First-principles data

a free-standing (011) film of 6 cation layers cut from polar orthorhombic (Pca21) HfO2, polar axis c, with 3 H2O taken up on each face and 1 × (H⁺ taken off on the positive face and H⁺ added on the negative face) per 37 Å² cell
functional: HSE06 on r²SCAN+rVV10 geometries
remark: not checked against measurements; the bare film is only metastable; some molecules are loosely bound and turn easily; sensitive to the arrangement of H
Δ(E_vac − E_VBM) relative to the bare film (bulk VBM, mean of the two faces): -0.04 eV